DFT results

Calculations on substitutional Zr on the Al site in cubic Al₄Sb₃As in P4̄3m (alloy with ordered site occupancies) with HSE yield a nearest-neighbour Zr–As distance, charge state +1 of 2.62 Å, a zirconium displacement from the lattice site in the +1 charge state of 0.13 Å, a nearest-neighbour Zr–As distance, charge state 0 of 2.65 Å and a zirconium displacement from the lattice site in the 0 charge state of 0.19 Å.